Formula; Case; Functional; Remark; Result
low-density a-InGaZnO4 (ρ = 4.75 g/cm³); "O vacancy (charge +1; the missing O was bonded to 2 In and 1 Ga; nearest metals Ga at 1.7 Å, In at 2.3 Å, In at 2.3 Å, Ga at 3.3 Å and Zn at 3.3 Å)"; DFT-r2SCAN; "not checked against measurements; a learned potential made the glass; this form is never the stable one in HSE06"; "standard deviation of the whole ESR pattern from In, Ga and H hyperfine splittings 95.4 mT; standard deviation of the whole ESR pattern from In, Ga and H hyperfine splittings (without the nucleus that adds most) 54.1 mT; participation ratio of the spin (as a share of a cell of about 170 atoms) 0.047"
amorphous In-Ga-Zn-O (In:Ga:Zn = 1:2:1); "O vacancy holding one H (charge 0; as H on metal; the missing O was bonded to 3 In and 1 Ga; nearest metals Ga at 2.2 Å, In at 2.4 Å, In at 2.5 Å, In at 2.6 Å and Zn at 3.1 Å)"; DFT-r2SCAN; "not checked against measurements; a learned potential made the glass; it may ionize in a larger cell; this form is never the stable one in HSE06"; "standard deviation of the whole ESR pattern from In, Ga and H hyperfine splittings 726.5 mT; standard deviation of the whole ESR pattern from In, Ga and H hyperfine splittings (without the nucleus that adds most) 33.0 mT; participation ratio of the spin (as a share of a cell of about 170 atoms) 0.033"
amorphous Ga-Zn-O with Ga:Zn = 5:1; "O vacancy holding two H (charge +1; as one H on metal and a hydroxyl; the missing O was bonded to 3 Ga; nearest metals Ga at 1.8 Å, Ga at 1.9 Å, Ga at 2.3 Å, Zn at 2.8 Å and Ga at 3.0 Å)"; HSE06 on r2SCAN geometries; "not checked against measurements; a learned potential made the glass; this form is never the stable one in HSE06"; "standard deviation of the whole ESR pattern from In, Ga and H hyperfine splittings 121.2 mT; standard deviation of the whole ESR pattern from In, Ga and H hyperfine splittings (without the nucleus that adds most) 4.5 mT; participation ratio of the spin (as a share of a cell of about 170 atoms) 0.024"
Ga2O3 (amorphous); "interstitial H (charge 0; as a hydroxyl; nearest metals Ga at 2.1 Å, Ga at 2.5 Å, Ga at 2.6 Å, Ga at 3.0 Å and Ga at 3.0 Å)"; DFT-r2SCAN; "not checked against measurements; a learned potential made the glass; it may ionize in a larger cell; this form is never the stable one in HSE06"; "standard deviation of the whole ESR pattern from In, Ga and H hyperfine splittings 99.4 mT; standard deviation of the whole ESR pattern from In, Ga and H hyperfine splittings (without the nucleus that adds most) 10.2 mT; participation ratio of the spin (as a share of a cell of about 180 atoms) 0.033"